{"formula": "Mg2Zn5FeSe4Te4", "sg": "Cm", "case": "close pair", "xc": "PBEsol", "net spin moment of the cell [μB]": 8, "largest spin moment on one atom [μB]": 3.269}
{"formula": "LaPdGa", "sg": "P-62m", "xc": "PET-OMat-S (machine-learned potential)", "bulk modulus [GPa]": 72}
{"formula": "Ca5 Ir3 O6 S6", "sg": "P-62m", "xc": "PBEsol", "volume [Å³/atom]": 16.9}
{"formula": "Co1 Fe1 Ga1 Ni1", "sg": "I-4m2", "xc": "SCAN+rVV10", "density of states within about 0.4 eV of the Fermi level [states/eV per atom]": 0.491, "spin polarisation near the Fermi level [%]": -23.21, "largest spin moment on one atom [μB]": 2.936}
{"formula": "Co1 In1 Rh1 Sc1", "sg": "F-43m", "xc": "SevenNet-0 (machine-learned potential)", "shear modulus (Hill average) [GPa]": 24.11, "Young's modulus (Hill average) [GPa]": 68.10, "elastic constant C11 [GPa]": 140.3, "elastic constant C12 [GPa]": 123.7, "elastic constant C44 [GPa]": 47.34, "Poisson's ratio (Hill average)": 0.412}
{"formula": "Ag1 Hg2 In1 S2 Se2", "sg": "Fmm2", "xc": "PET-MAD-S 1.6 (machine-learned potential)", "volume [Å³/atom]": 27.0}
{"formula": "V3W2Al", "sg": "P4/mmm", "case": "(101) surface, 11.7 Å film", "xc": "HSE06", "work function [eV]": 3.68}
{"formula": "Bi3 Se3 Te1", "sg": "P2_1/m", "case": "(010) facet, slab thickness = 8.1 Å", "xc": "PBEsol", "surface energy [J/m2]": 0.29}